Calculated properties

At the r2SCAN level, Ar trapped at a vacancy of N in Ti2N (P42/mnm) (Ar next to 6 Ti) shows a shortest Ar-Ti distance of 2.24 Å and a distance of Ar from the nearest ideal N site (a vacated one) of 0.00 Å.